At the r2SCAN+D3(BJ)-ATM level, ordered In0.25Ga0.25Al0.5N [I-4] (-2.4% axial strain in the [100] direction) shows a static dielectric constant of 9.4.

At the PBEsol level, Ba2SbNbTe6 [P-3m1] shows a lattice constant a of 7.527 Å, a lattice constant c of 6.809 Å, a density of 6.238 g/cm³ and a mean distance to the nearest neighbour of 3.025 Å.

According to PBE+D3(BJ), Pt4S2Se3Te3 [P3m1] (remark: doubtful: it relaxed to a cell whose proportions differ from the given one's by over 8%) has a density of states within about 0.4 eV of the Fermi level of 0.323 states/eV per atom.

According to PBEsol, the Ag-Cu-Al compound AgCuAl2 [P3m1] (remark: without LO-TO splitting) has a highest zone-center phonon of 336 cm-1.

At the PBE level, Ge2Sb2S2Te3 [Cm] shows an electron effective mass of 0.13 m_e.

At the PBE level, InGa5P5As [P3m1] (-1% axial strain in the [0001] direction) (remark: doubtful) shows a mean electronic relative permittivity of 11.39.

According to HSE06@PBE, RbCaBr2I [Pmma] (+2.4% axial strain in the [001] direction) has a theoretical band gap of 4.28 eV.

At the PBEsol level, a two-dimensional crystal of SnSb2Te4 (biaxial strain ε∥ = +1.5%) shows a mean distance to the nearest neighbour of 3.051 Å, a height between the outermost atoms of 10.84 Å, a shortest distance from Sn to its first shell of neighbours of 3.125 Å and a longest distance from Sn to its first shell of neighbours of 3.125 Å.

According to SevenNet-0 (machine-learned potential), ordered Ba0.5Sr0.5HfO3 [I-42m] has a formation energy of -3.41 eV/atom.

According to PBE, ordered GaSe0.5S0.5 [R3m] (shear strain of +3.38% between the [1-100] and [0001] directions) has a hole mass (harmonic mean over directions) of 0.308 m_e.

According to HSE06@PBE, InAl3NAs3 [Cm] (+3% biaxial strain parallel to (001)) has a theoretical smallest direct gap of 1.024 eV.

According to MACE-MPA-0 (machine-learned potential), a two-dimensional crystal of WReSe4 (tungsten rhenium selenide) (remark: without LO-TO splitting) has a highest zone-center phonon of 270 cm-1.